| Formula | Space group | System | Theory | Result |
|---|---|---|---|---|
| Mo2ReSSe5 | Cm | -1.6% biaxial strain in the (001) plane | mBEEF | calculated band-gap energy 0.00 eV |
| Cu-Ga compound Cu2Ga3 | P-3m1 | under uniaxial strain of +2.25% in the [0001] direction | MGGAC | calculated band-gap energy 0.00 eV |
| CaAg2Ga4 | I4/mmm | - | DFT (r2SCAN) | near-Fermi-level density of states (DOS, window half-width ≈ 0.2 eV) 0.424 states/eV per atom |
| Mg2Pt6C | Fm-3m | - | DFT (PBEsol) | B0 218 GPa |
| Ir3Pt | P4/mmm | - | HISS | calculated band-gap energy 0.00 eV |
| Ti2Sn3S4Se6 | P3m1 | - | r2SCAN+rVV10 | average volume per atom 23.5 Å³ per atom |
| Ti2WGe2Si4 | C222 | - | PBEsol+DMFT | largest local d moment surviving at long times in the paramagnet 0.052 Bohr magnetons; maximum instantaneous local moment of a d shell 1.635 Bohr magnetons; ratio of the quasiparticle effective mass to the band mass 1.070 |
| Ta3Rh5 | Cmmm | +1.6% biaxial strain in the (001) plane, other dimensions held | hybrid DFT (HSE06) | lowest optical phonon frequency at Γ (imaginary shown as negative) 95.61 cm⁻¹ |